Formula & Space group & Method & Calculated band gap [eV] \\
\hline
ordered Hg$_{0.6}$Zn$_{0.4}$Te & Imm2 & HSE06 & 0.73 \\